DFT results

Q: What does HSE06 ΔSCF give for an In atom (bonded to 5 O at 2.11 to 2.34 Å; 2.8 Å from the defect's centre; 3.4 Å into the amorphous In2O3 from the interface) at an O vacancy with 2 N in place of 2 O beside it (charge +5; spin moment 1 μB; 0.7 Å into the amorphous In2O3 from the interface) in a stack of bilayer of a-HfO2 on top of a-In2O3 (remark: atoms' shifts narrowly missed their lab check; one small model of the interface; the mean of any spin-split line; includes a wider rearrangement of the stack; an unsure alignment; atoms move off their sites; the defect has rebonded away from its first site)?
A: The E_B(In 3d, with defect) − E_B(In 3d, same atom without defect) is 0.96 eV.

Task: estimate the HSE06 ΔSCF on r²SCAN geometries result for an In atom (neighbours O at 2.07, 2.14, 2.14, 2.20, 2.23 and 2.62 Å; nearest metal Zn at 2.86 Å; 2.53 Å from the defect) at interstitial H (charge +1; as a hydroxyl; nearest metals Zn at 2.4 Å, In at 2.5 Å, Zn at 2.7 Å, In at 2.7 Å and Ga at 3.0 Å) in amorphous mixed oxide of indium, gallium and zinc in the atomic proportions 2:1:3 (remark: not checked against measurements; a learned potential made the glass; includes a lasting rearrangement of the glass; without the cell's charged background, about 0.2 eV higher per unit of positive charge).
Answer: In 3d core-level shift (CLS) from the mean In binding energy in the pristine film 0.25 eV

Q: What does LAK ΔSCF on r²SCAN geometries give for a metal with a share of the trapped electrons at an O vacancy (charge 0) in amorphous In-Ga mixed oxide with a molar In-to-Ga ratio of 1:5 (remark: not checked against measurements; a learned potential made the glass; some sites include a lasting rearrangement of the glass)?
A: The ΔE_B(In 3d) relative to the In average in the defect-free film (mean of 11 sites where the atom is In) is -0.34 eV, the minimum In 3d core-level binding-energy shift over 11 In sites (relative to the In mean in the defect-free film) is -0.71 eV, the XPS binding-energy shift of In 3d from the indium average in the defect-free film (highest value among 11 sites where the probed atom is In) is 0.02 eV, the 1σ spread of the In 3d core-level binding-energy shift over 11 sites where that atom is In is 0.25 eV, the In 3d ⟨ΔE_b⟩ over the 7 sites with bonds to 4 O (zero at the mean In binding energy of the film without defects) is -0.33 eV and the In 3d ⟨ΔE_b⟩ over the 3 sites with bonds to 5 O (zero at the mean In binding energy of the film without defects) is -0.49 eV.

Task: estimate the r²SCAN ΔSCF result for an In atom (with a share of the trapped electrons; neighbours O at 2.13, 2.14 and 2.24 Å; nearest metal In at 2.78 Å; 1.3 Å from the defect) at an O vacancy with one H 2.3 Å away (charge -1; as H on metal; the missing O was bonded to 3 In; the metals nearest to the vacant site are In at 1.3 Å, In at 2.0 Å, In at 2.5 Å, In at 3.7 Å and In at 3.8 Å) in amorphous In-Ga mixed oxide with a molar In-to-Ga ratio of 3:1 (remark: not checked against measurements; a learned potential made the glass; the structure isn't a minimum in HSE06; it may ionize in a larger cell; metals trap two of the electrons, and in HSE06 such forms are almost never as stable as charge +1; without the cell's charged background, about 0.2 eV higher per unit of positive charge).
Answer: In 3d core-level shift (CLS) from the mean In binding energy in the pristine film -0.28 eV